First-principles data

Compound  Symmetry  Case  lab value  Method  Remark  Result
NbRuRhGa  F4̄3m  -  -  r2SCAN  without LO-TO splitting  highest zone-center phonon frequency 188 cm-1
AgCuIn2Se2S2  P1  -  -  PBEsol  -  bulk modulus 63 GPa
ZrS3  P21/m  +1% uniaxial strain along [100]  unstrained ZrS3 (ZrSe3 type, P21/m): smallest direct gap 2.57 eV (single crystal, E perpendicular to b, optical absorption)  TASK  -  calculated smallest direct gap 1.927 eV
Zr6GaAl  P-6m2  -  -  LDA  doubtful: it includes the strain energy of another functional's geometry  formation energy -0.32 eV/atom
YSc₂Al₆  P6/mmm  -  -  PBEsol  -  bulk modulus 84 GPa
AgRhCuSi  F-43m  on the lattice of IrRhCuSi  -  r2SCAN  -  density of states within about 0.2 eV of the Fermi level 0.404 states/eV per atom; mean Fermi velocity 8.025 10⁵ m/s; Drude plasma energy (mean over directions) 7.770 eV; resistivity times mean free path, ρλ (mean over directions) 7.205 10⁻¹⁶ Ω m²
AgZnGe  F4̄3m  -  -  HSE06  -  elastic constant C44 11.65 GPa; Poisson's ratio (Hill average) 0.474
CdPbP₂  I4̄2d  -  -  LDA  -  bulk modulus 62 GPa
La₂Tl₂SSe₃  P3m1  -  -  r2SCAN  without LO-TO splitting  highest zone-center phonon frequency 230 cm-1
GeSi₅  Imm2  -  -  PET-OMAD-S (machine-learned potential)  -  volume 20.4 Å³/atom
HfTe  Pnma  -  -  SevenNet-l3i5 (machine-learned potential)  -  volume 24.1 Å³/atom
In₃Al₂N₂As₃  R3m  -  -  MACE-MPA-0 (machine-learned potential)  -  elastic constant C44 24.79 GPa; Poisson's ratio (Hill average) 0.338; Vickers hardness (empirical estimate) 4.159 GPa; longitudinal speed of sound in a polycrystal 4.706 km/s; transverse speed of sound in a polycrystal 2.329 km/s; elastic Debye temperature 280.8 K
GaAl₂As₂Sb  I4̄m2  -  -  r2SCAN  without LO-TO splitting  highest zone-center phonon frequency 374 cm-1
HgWO4  I41/a  -  HgWO4 (C2/c): formation enthalpy -937 kJ/mol (298 K)  HSE06  -  formation energy -1.47 eV/atom
Ba₂ZnTe₂F₂  P4̄m2  +3.38% shear strain between [001] and [100]  -  r2SCAN  -  mean distance to the nearest neighbour 2.659 Å; shortest distance from Te to its first shell of neighbours 2.681 Å; longest distance from Te to its first shell of neighbours 2.715 Å
CAsO₃  R3̄m  -  -  r2SCAN+D3(BJ)  without LO-TO splitting  highest zone-center phonon frequency 1528 cm-1
Y2ScInN4  Cmmm  at 4 GPa  -  r2SCAN  -  lowest optical phonon at the zone centre (negative if imaginary) 98.90 cm⁻¹
CaNiZn  Imma  -  -  PBEsol  -  phonon-limited resistivity at 300 K 22.6 μΩ cm
MgIn3  Pm-3m  -  -  PBEsol  -  volume 23.8 Å³/atom
Ca₂ScTaO₆  I4/m  -  -  AM05  -  volume 12.3 Å³/atom
La₂Sc₃P₄As  Imm2  -  -  MS0  -  density of states within about 0.4 eV of the Fermi level 0.100 states/eV per atom; energy of mixing from La5P4As and Sc5P4As in the Immm structure 116.1 meV/atom
PtS  P4₂/m  +1.5% biaxial strain in the (001) plane  -  r2SCAN  without LO-TO splitting  highest zone-center phonon frequency 440 cm-1
TaSi₂C₃  P3m1  +1% uniaxial strain along [0001]  -  AM05  -  volume 11.7 Å³/atom
TaMo6  R-3m  -  -  r2SCAN  -  density of states within about 0.2 eV of the Fermi level 0.474 states/eV per atom
MgGeP2O8  C2/m  -  -  r2SCAN+D3(BJ)  -  calculated band gap 4.36 eV
EuTi₂Ir₂  I4/mmm  on the lattice of CaTi2Ir2  -  HSE06  without LO-TO splitting  highest zone-center phonon frequency 295 cm-1
TaMoCo6  P-6m2  -  -  LDA (VWN)  -  density of states within about 0.2 eV of the Fermi level 1.024 states/eV per atom
V₅Ru₃  Cmmm  -  -  r2SCAN  -  density of states within about 0.4 eV of the Fermi level 0.878 states/eV per atom
In₂Ga₂Se₃Te  Cm  +1% biaxial strain in the (100) plane  -  r2SCAN+D3(BJ)  -  lattice constant a 16.66 Å; lattice constant b 4.017 Å; lattice constant c 6.971 Å; density 5.278 g/cm³; mean distance to the nearest neighbour 2.547 Å; shortest distance from Ga to its first shell of neighbours 2.464 Å
A15 V₃Au  -  +1.6% biaxial strain in the (110) plane  -  r2SCAN  -  density of states within about 0.2 eV of the Fermi level 1.626 states/eV per atom; energy relative to the unstrained cell 6.710 meV/atom; mean in-plane stress, positive in tension 4.719 GPa
Ni2In-type SrF2  P63/mmc  -  -  PBEsol  -  energy relative to the fluorite structure 152.5 meV/atom
BaSe  R3m  -  BaSe (NaCl structure, Fm-3m): smallest direct gap 3.66 eV (2 K, at X)  HSE06  -  calculated smallest direct gap 3.273 eV